Simulation summary

formula & symmetry & case & method & remark & result & expt. \\
\hline
BaAg2SiTe4 & I-42m & (301) surface & r²SCAN+rVV10 & perhaps lowered by a distortion & surface energy per unit area 0.47 J/m^2 & - \\
α-quartz germania & No. 152 & - & r²SCAN & - & calculated smallest direct band-gap energy E_g,dir 4.28 eV & band gap 6.6 eV (hexagonal, quartz type) \\
copper magnesium hafnium oxide Cu₂MgHfO₄ & No. 12 & temperature: 300 & HSE & - & maximum directional lattice thermal conductivity κ_lat at T = 300 K (BTE with HSE06 force constants) 19.81 W/m·K; average isotopically pure lattice thermal conductivity at 300 K (BTE, HSE06) 13.27 W/m·K; relative contribution of four-phonon processes to the scattering of heat-carrying modes at 300 K, from the Boltzmann transport equation with HSE06 10.3 %; phonon mean free path at 50% cumulative lattice thermal conductivity at 300 K (BTE, HSE06) 118.0 nm; κ_lat (a axis, 300 K, HSE06 BTE) 19.30 W/m·K; HSE06-BTE κ_l ∥ b at 300 K 12.46 W/m·K & - \\
mercury arsenide HgAs₂ & No. 33 & temperature: 900, bands: hse06, carriers: electrons, doping: 19 & perturbation theory (r²SCAN) & - & ε_∞ (AMSET input) 15.0 & - \\
hafnium beryllium silicide Hf₂BeSi & No. 38 & spin-orbit: if heavy & the bands' velocities (r²SCAN, with PBEsol's spin-orbit correction) & - & unscreened plasma frequency (r2SCAN, spin-orbit corrected where applicable) 4.31 eV & - \\
B₃AsSe₂ & No. 160 & carriers: holes, per-atom: 0.1 & r²SCAN & - & r2SCAN T_c for p-type doping of 0.1 holes per atom 5.2 K; T_c (anisotropic, r2SCAN, 0.1 holes/atom) 5.8 K; EPC constant λ at a p-type doping level of 0.1 holes/atom (r2SCAN) 0.53; logarithmic average frequency of the Eliashberg function α²F(ω) from r2SCAN with 0.1 doped holes per atom 37.4 meV & - \\
lanthanum neodymium oxide La₄NdO₃ & No. 194 & - & r²SCAN & - & ⟨ε_2^inter⟩ (λ = 800–2500 nm) 38.0; volume-normalized absorption cross-section of a small spherical particle in water, averaged over λ = 700–1350 nm 8.2 μm² per μm³; volume-normalized absorption cross-section of a small spherical particle in water, averaged over λ = 400–700 nm 33.9 μm² per μm³ & - \\
tin silicide SnSi₅ & No. 164 & temperature: 300 & Boltzmann equation in PET-MAD, on a structure that the potential relaxed and DFT didn't & - & κ_C/(κ_P + κ_C) at 300 K (phonon BTE, ML potential) 0.63 %; Γ_4ph/Γ_total of heat-carrying modes (300 K, BTE, ML potential) 8.6 %; phonon mean free path at which the normalized cumulative κ_L reaches 0.5 (BTE with an MLFF, T = 300 K) 78.4 nm; a-axis lattice thermal conductivity at 300 K (BTE, machine-learned potential) 42.72 W/m·K; κ_ph,b (300 K, MLIP + BTE) 42.72 W/m·K; lattice contribution to the c-axis thermal conductivity at 300 K from Boltzmann transport theory with a machine learning potential (MLP) 12.50 W/m·K & - \\
Ba2ZnSbO6 & Fm-3m & - & r²SCAN+rVV10 & - & calculated density 6.82 g/cm^3; energy above the convex hull of competing phases 51 meV per atom; cohesive energy per atom 4.84 eV per atom; D(E_F) 0.65 per eV per atom & - \\
lanthanum magnesium tantalum nitride LaMg₂TaN₄ & No. 152 & - & r²SCAN & - & enthalpy of formation -1.33 eV per atom & - \\
magnesium zirconium oxide MgZr₇O₁₅ & No. 2 & - & r²SCAN & - & net magnetic moment μ 0.00 μ_B/atom & - \\
LuZrPd6 & Fm-3m & (110) surface & r²SCAN & - & electron work function 4.09 eV & - \\